Computed values

Crystal, Space group, System, Functional, Remark, Result
polar o-ZrO2 co-doped on the cation sublattice with Mg (6.25%) and Mo (6.25%), -, "stress-free, one quasi-random Zr28Mg2Mo2O64 cell, uniform polarization reversal through the tetragonal structure", r2SCAN+rVV10, -, average volume per cation in the transition-state structure 33.86 Å3; theoretical bandgap energy (at the transition state) 2.44 eV
amorphous InGaZnO4 with 6.9 OH groups/nm², -, "C atom (in C7H12NOZr; bonded to H, 2 C and Zr; one of 5 alike) of the adsorbed product of the step O-Zr(C5H5)(NMe2)2* + H2O → O-Zr(C5H5)(NMe2)(OH)* + HNMe2 (earlier: ZrCp(NMe2)3 binds at O-H and loses NMe2 as HNMe2), coverage 0.86 per nm²", r2SCAN on r2SCAN+rVV10 geometries, "one small patch, and a learned potential made the glass; the surface is metastable, as it has a lower form; the product may have lower forms", "net Bader charge of the carbon atom in the ground state -0.25 e; q_Bader(C) with the core hole (hole charge included) -1.29 e; number of electrons gained by the adsorbate on core-hole formation from Bader analysis, which overestimates the charge transfer 0.19; range of initial-state C 1s core-level shifts among like atoms (max − min) 0.11 eV"
(-111)-oriented monoclinic HfO2 after surface hydroxylation (2.3 × 10¹⁴ terminal and 2.3 × 10¹⁴ bridging OH groups/cm²), -, "surface O atom (bonded to H and Hf, and to Al of the adsorbate; 0.1 Å above the adsorbate-free surface's top heavy atom) beside the adsorbed product of the step O-H* + AlMe3 → O-AlMe2* + CH4, coverage 0.76 per nm²", HSE06 ΔSCF on r2SCAN+rVV10 geometries, "its lab check passed, but had no case like this; the product may have lower forms", BE(O 1s) relative to E_vac of the surface prior to adsorption (single-line experimental calibration) 537.26 eV; oxygen 1s core-electron binding energy shift (ΔCEBE) from the same level in the substrate 2.07 eV
hafnon (HfO4Si), -, "F-F pair (F_O–F_O), charge +1, spin 1/2, about C2 symmetry", PBEsol on HSE06 geometries, this charge is never the stable one, total fluorine spin population 0.22 electrons; total hafnium spin population 0.03 electrons; total oxygen spin population 0.21 electrons; total silicon spin population 0.54 electrons
zinc-blende InP, -, "vacancy-S pair (v_P–S_P), in the lowest form on its migration path", r²SCAN, the pair may not be bound; this method missed its lab check, "lowest principal elastic dipole moment at charge +2 and EF = Ev (positive sign: defect expands the lattice) -6.5 eV; second-largest principal value of the elastic dipole tensor Pij at q = +2 with the Fermi level at the valence band edge (positive sign for expansion) -0.1 eV; P_max(q = +2, EF = E_VBM), largest eigenvalue of the elastic dipole tensor (positive = expansion) 2.1 eV"
a-GaZnO (Ga:Zn = 5:1), -, "Ga atom (neighbours O at 1.89, 1.90, 1.97 and 2.01 Å; H at 1.62 Å; nearest metal Ga at 2.97 Å; 1.62 Å from the defect) at an O vacancy holding two H (charge 0; as two H on metals; the missing O was bonded to 3 Ga; nearest metals Ga at 1.7 Å, Ga at 1.9 Å, Ga at 2.0 Å, Ga at 3.2 Å and Zn at 3.2 Å)", HSE06 on r2SCAN geometries, such values missed their lab check; a learned potential made the glass; includes a lasting rearrangement of the glass, ⁷¹Ga quadrupolar coupling constant C_Q -19.3 MHz; quadrupolar asymmetry 0.78
RuSi, Pm-3m, "bound I–vacancy pair, with the vacancy on the Si site,, I next to 8 Ru and 6 Si", RPBE on rescaled r2SCAN geometries, "not checked against measurements; the small cell strains the interstitial, raising its energy", "ZPE-uncorrected E_bind(I_i–vacancy) with attraction taken as positive 5.88 eV; zero-point-corrected vacancy binding energy E_bind of interstitial I (ZPE from r2SCAN, positive when binding is favorable) 5.88 eV"
zircon-type O4SiZr, -, "La replacing Zr (La_Zr), charge 0, spin 1/2, about C1 symmetry, nucleus: O with 1 Si at 1.65 Å and 1 Zr at 2.11 Å, with the most spin", HSE, the defect's images may have set the spin's place, net p-electron spin within the atom's projector augmented-wave sphere 0.475 electrons
LiAl, Fd-3m, interstitial N next to a vacancy of Li, r²SCAN, "only metastable, as the same atoms are lower as a pair", "ΔV_rel, 256-site supercell 0.1 Å3; nearest defect atom–Al distance 1.86 Å; N–vacancy-centre distance 1.64 Å"
the reaction Al(CH3)2I* → Al(CH3)2* + I* on Al/Cu-terminated η2-CuAl(001) (axes b < c < a), -, -, rev-vdW-DF2, this method missed its lab check, activation energy from the adsorbed reactant 0.39 eV; apparent activation energy relative to the gas-phase reactant -1.35 eV
α-GaN, -, "Zn-Fe pair (Zn_Ga–Fe_Ga), net spin 4 μB at charge 0 and 5 μB at charge -1, in a metastable form at charge 0", HSE, such values missed their lab check, "structural relaxation energy of the q = 0 state from the atomic positions of the q = -1 state 0.35 eV; Huang–Rhys factor S for relaxation in charge state 0 from the geometry of charge state -1 7.0; effective phonon energy ħΩ in charge state 0, along the 0/-1 configuration coordinate 39 meV; structural relaxation energy of the q = -1 state from the atomic positions of the q = 0 state 0.46 eV; Huang–Rhys factor S for relaxation in charge state -1 from the geometry of charge state 0 8.4; effective phonon energy ħΩ in charge state -1, along the 0/-1 configuration coordinate 46 meV"
reaction Mo((CH3)3CN)2(N(CH3)2)2(g) + 2 AlH3(N(CH3)3)(g) → Mo(s) + 2 AlH3(g) + 6 CH3NCH2(g) + 3 C2H6(g), -, -, optB88-vdW//rev-vdW-DF2, "this method missed its lab check, putting depositions too far uphill", ZPE-uncorrected reaction energy (electronic energies only) 7.95 eV; Gibbs free energy of reaction at 200 °C and 1 bar partial pressure of each gas 1.02 eV; Gibbs free energy of reaction at 300 °C and 1 bar partial pressure of each gas -0.25 eV; Gibbs free energy of reaction at 400 °C and 1 bar partial pressure of each gas -1.52 eV
CHCH2NH2(ads) → CCH2NH2(ads) + H(ads) on CoSi2(110) with mixed Co/Si termination, -, -, r2SCAN+rVV10//rev-vdW-DF2, the same calculation in rev-vdW-DF2 missed its lab check; a much lower path may exist, activation energy from the adsorbed reactant 1.51 eV
In at the Cu(111)/C-terminated 3C-SiC(-1-1-1) coincidence interface, -, "substituting on the most open Cu site, one solute atom per 0.72 nm², matched at 13:9 surface cells, rotated by 13.9°, SiC strained by -1.4% and -1.4%", r²SCAN, "not checked against measurements; an idealized interface, with no sites tried inside the SiC", segregation energy from substitutional solution in bulk copper (negative when the solute is bound) -0.04 eV
otherwise clean silicon(001)-2×1 with one germanium atom in the nearest like top site not bonded to the site, -, "reaction SiH2Cl* → SiHCl* + H* (decomposition of an adsorbed fragment; the group's H moves to a surface Si atom that is three or more bonds from its site, and its Si atom bonds to a surface Ge atom that is two bonds from its site) at the two atoms of one dimer (Si-SiH2Cl and Si-Cl), 2.36 nm² cell", r2SCAN+rVV10, this method missed its lab check on barriers; a bare dimer is flat rather than buckled in some state; a spin crossing wasn't calculated; a structure isn't fully relaxed; the reference surface relaxed to a lower form, activation energy 0.99 eV
a single Sb adatom at a close-packed step of Rh(100), -, -, RPBE, the same calculation in r2SCAN+rVV10 missed its lab check on barriers, "migration barrier on the upper terrace, by hopping 0.939 eV; Ea for hopping along the step foot 0.555 eV; descent saddle-point energy for the hop mechanism, relative to the upper-edge adsorption site 1.208 eV; Ehrlich–Schwoebel barrier for hopping (step-descent saddle energy minus terrace saddle energy) 0.333 eV; activation energy for step descent via the exchange mechanism, starting at the upper edge 1.305 eV; Ehrlich–Schwöbel barrier via atomic exchange (saddle-point energy at the step minus that on the terrace) 0.430 eV"
Ga2O3 with an amorphous structure, -, "Ga atom (bonded to 6 O; 3.46 Å from the defect) at an O vacancy holding one H (charge -1; as H on metal; the missing O was bonded to 3 Ga; nearest metals Ga at 1.5 Å, Ga at 1.7 Å, Ga at 2.0 Å, Ga at 3.1 Å and Ga at 3.3 Å)", r²SCAN, such values missed their lab check; a learned potential made the glass; metals trap two of the electrons, ⁷¹Ga quadrupolar coupling constant C_Q -12.9 MHz; quadrupolar asymmetry 0.85
(CH3)3CNH2* → CH3C(CH2)(CH3)NH2* + H* on Ir(111) with 2.5 Me-amd per nm², -, "1.61 nm² cell, Me-amd: N,N'-dimethylacetamidinate", RPBE//rev-vdW-DF2, the clean surface's cell may differ in width, "transition-state destabilisation relative to the clean surface, both energies referenced to the gas (positive = less stable) 1.42 eV"
zinc-blende CdTe, -, "As replacing Cd (As_Cd), in the growth that favours it most, with chemical potentials relative to the elements of 0 eV for As and -1.02 eV for Cd", r2SCAN+rVV10 with HSE06 band edges, not checked against measurements, formation energy at the VBM for charge state +1 0.42 eV; formation energy at the VBM for charge state -1 3.11 eV; defect formation energy at mid-gap 1.21 eV
Ni3Si, Pm-3m, migration of the W interstitial, r²SCAN, -, QTAIM charge of W in the ground-state configuration 0.80 e; magnetic moment of the tungsten atom in the minimum-energy configuration 0.07 μ_B; relaxation volume Ω_rel of the lowest-energy state 25.6 Å3; shortest W-Ni distance in the lowest-energy state 2.50 Å; shortest W-Si distance in the lowest-energy state 2.62 Å
Si-H oxidation of SiH(OH)2-H by HO2⁻(aq), -, "3 further explicit waters, etchant at 1 mol/L, multistep oxidation", LC-ωPBE-D3(BJ)/SMD//B3LYP-D4, this method missed its lab check, "ΔG‡(25 °C, largest rise from reactants or any earlier minimum) 86.8 kJ/mol; log₁₀(k_TST/s⁻¹) per bond (25 °C, [etchant] = 1 M) -2.4"
amorphous In-Ga oxide (In:Ga = 2:1), -, "O atom (bonded to 2 In and 1 Ga; 3.38 Å from the defect) at interstitial H (charge +1; as a hydroxyl; nearest metals Ga at 2.4 Å, In at 2.6 Å, Ga at 2.8 Å, Ga at 2.9 Å and In at 3.0 Å)", r²SCAN, such values missed their lab check; a learned potential made the glass, C_Q (e²qQ/h) of ¹⁷O 4.44 MHz; quadrupolar asymmetry 0.20
Sn–N bond scission in Sn(OH)3-NHSn(OH)3 (oxidized Sn nitride surface cluster) by aqueous HF in the presence of H3O⁺, -, "3 further explicit waters, etchant at 1 mol/L, its parts already together, a path on which the metal first binds the new group", ωB97M-V/SMD//B3LYP-D4, "this method missed its lab check; includes the metal's uptake of water; the metal may hold too few waters; forms with a further bridge, which can be much lower, were left out", Gibbs free energy of the reactant complex relative to the separated reactants at 25 °C -137.7 kJ/mol; G(TS2) − G(separated reactants) for Sn–N bond breaking with H transfer at 25 °C -87.3 kJ/mol; free energy of the product complex with respect to the isolated reactants at 25 °C -199.0 kJ/mol
amorphous 5:1:6 indium-gallium-zinc oxide, -, "Zn atom (bonded to 5 O; 3.98 Å from the defect) at an O vacancy holding two H (charge 0; as one H on metal and a hydroxyl; the missing O was bonded to 2 In and 1 Ga; nearest metals Ga at 1.9 Å, In at 2.3 Å, In at 2.5 Å, Zn at 3.2 Å and Zn at 3.8 Å)", LAK on r2SCAN geometries, such values missed their lab check; a learned potential made the glass; it may ionize in a larger cell, ⁶⁷Zn NMR quadrupolar coupling parameter C_Q -28.6 MHz
amorphous 10:1:1 indium-gallium-zinc oxide, -, "O atom (neighbours In at 2.12 Å (which has 5 O), Ga at 2.12 Å (5 O), In at 2.24 Å (5 O), In at 2.29 Å (6 O); 2.77 Å from the defect) at interstitial H (charge -1; as H on metal; nearest metals In at 1.8 Å, In at 2.6 Å, In at 2.9 Å, In at 3.0 Å and In at 3.1 Å)", HSE06 ΔSCF on r2SCAN geometries, "not checked against measurements; a learned potential made the glass; the structure isn't a minimum in HSE06; usually not the lowest form at this charge; without the cell's charged background, about 0.2 eV higher per unit of positive charge", ΔBE(O 1s) relative to the O mean in the defect-free film 0.25 eV
the gas-phase protolysis Co(CH2CHCH2)(CO)3 + CH3CH(CH3)OH → Co(CH3CH(CH3)O)(CO)3 + CH3CHCH2, -, -, PW6B95-D3(BJ)//ωB97X-D3(BJ), the same calculation in ωB97M-V missed its lab check on activation energies, enthalpy of the singlet transition state relative to the separated reactants at 298 K 97.5 kJ/mol
amorphous 1:3:6 indium-gallium-zinc oxide, -, "Ga atom (neighbours O at 1.80, 1.86 and 1.92 Å; H at 1.62 Å; nearest metal Zn at 2.89 Å; 1.6 Å from the defect) at an O vacancy holding two H (charge +2; as one H on metal and a hydroxyl; the missing O was bonded to 1 Ga and 3 Zn; nearest metals Ga at 1.6 Å, Zn at 2.1 Å, Zn at 2.1 Å, Zn at 2.6 Å and In at 3.4 Å)", r²SCAN, "not checked against measurements; a learned potential made the glass; without the cell's charged background, about 0.2 eV higher per unit of positive charge; with the core hole its sign may differ", "initial-state ΔBE(Ga 1s) vs. the Ga mean in the defect-free film 0.73 eV; initial-state contribution to the Ga 1s binding energy shift, referenced to the same atom with no defect present 0.94 eV"
a-GaZnO (Ga:Zn = 1:2), -, "Zn atom (bonded to 5 O; 3.83 Å from the defect) at an O vacancy (charge +2; the missing O was bonded to 1 Ga and 3 Zn; nearest metals Ga at 2.1 Å, Zn at 2.3 Å, Zn at 2.4 Å, Zn at 2.5 Å and Zn at 3.2 Å)", r²SCAN, "not checked against measurements; a learned potential made the glass; without the cell's charged background, about 0.2 eV higher per unit of positive charge; with the core hole its sign may differ", "initial-state ΔBE(Zn 1s) vs. the Zn mean in the defect-free film 0.04 eV; initial-state contribution to the Zn 1s binding energy shift, referenced to the same atom with no defect present 0.06 eV"
Cl on O's site in amorphous In-Ga-Zn oxide (In:Ga:Zn = 2:1:1), -, "at an O site originally bonded to Zn at 1.99 Å, Zn at 2.02 Å, In at 2.15 Å, In at 2.17 Å", HSE, a learned potential made the glass; not checked against measurements; one site in one model, "Fermi level, counted upwards from the conduction band minimum, at which the ion takes two electrons and parts into a neutral O vacancy and a distant ion (charge +1) 0.20 eV"
C, Fd-3m, "Fe interstitial defect (Fe_i), charge +2, no free-carrier scattering, 1e20 defects/cm³", PBEsol (partly with r2SCAN force constants) + T-matrix and Boltzmann transport, "the same calculation in r2SCAN missed its lab check on dopants that give free carriers; from a small supercell, whose images affect the defect strongly", mean phonon-defect scattering rate at 4 THz (force-constant perturbation only) 6.4 ns⁻¹; mean phonon-defect scattering rate at 6 THz (force-constant perturbation only) 75 ns⁻¹; mean phonon-defect scattering rate at 8 THz (force-constant perturbation only) 500 ns⁻¹; mean phonon-defect scattering rate at 12 THz (force-constant perturbation only) 180 ns⁻¹; mean phonon-defect scattering rate at 16 THz (force-constant perturbation only) 220 ns⁻¹; mean phonon-defect scattering rate at 24 THz (force-constant perturbation only) 190 ns⁻¹
NH3 adsorbed on Ru(0001) with a precoverage of 2.9 PF3 nm⁻², -, 1.02 nm² cell, r2SCAN+rVV10//rev-vdW-DF2, the same calculation in rev-vdW-DF2 missed its lab check on clean surfaces, ΔE_ads (negative for stable adsorption) -1.47 eV; coverage-induced change in adsorption energy from the clean surface (positive if weaker) -0.16 eV
m-O2Zr, -, "O-Cl pair (O_i–Cl_O), charge -2, spin 1/2, on the O site with 3 Zr at a mean 2.09 Å, about C1 symmetry, nucleus: O with 4 Zr at 2.13 to 2.23 Å, 2.16 Å from the atom with the most spin", PBEsol on HSE06 geometries, -, isotropic hyperfine parameter a for ¹⁷O 1.84 MHz; uniaxial hyperfine constant b of the oxygen-17 nucleus (A∥ = a + 2b) -2.50 MHz; ¹⁷O quadrupole coupling constant -0.86 MHz; Voronoi spin population of the atom 0.034 electrons